{"compound": "C14H14N4Se6", "space_group": "P-1, No. 2", "method": "r2SCAN+D3(BJ)", "average volume per atom [Å³ per atom]": 11.1}